Simulation summary

formula & symmetry & case & method & remark & result \\
\hline
orthorhombic MgZn$_3$Se$_4$ & Pmm2 & - & MACE-MPA-0 (machine-learned potential) & without LO-TO splitting & maximum zone-center phonon frequency (no LO-TO splitting) 279 cm⁻¹ \\
orthorhombic CoNiSi$_2$ & Pmn2$_1$ & under +3.38% shear between [001] and [010] & GFN1-xTB (tight binding) & - & strain energy per atom 4.514 meV atom⁻¹; shear stress 3.256 GPa \\
rhombohedral YInN$_2$ & R$\bar{3}$m & lattice parameters set to ScInN$_2$ values & PET-OMat-S (machine-learned potential) & - & elastic tensor component C$_{44}$ 107.1 GPa; Hill-averaged Poisson ratio 0.306; polycrystalline longitudinal sound velocity 7.174 km s⁻¹; transverse elastic wave velocity in the polycrystal 3.794 km s⁻¹; elastic-constant Debye temperature T$_D$ 547.3 K \\
trigonal InGaAlP$_3$ & P3m1 & - & PET-MAD-S 1.6 (machine-learned potential) & - & elastic tensor component C$_{44}$ 36.35 GPa; Hill-averaged Poisson ratio 0.265; Vickers hardness H$_V$ from an empirical formula 6.187 GPa; polycrystalline longitudinal sound velocity 5.794 km s⁻¹; transverse elastic wave velocity in the polycrystal 3.279 km s⁻¹; elastic-constant Debye temperature T$_D$ 386.8 K \\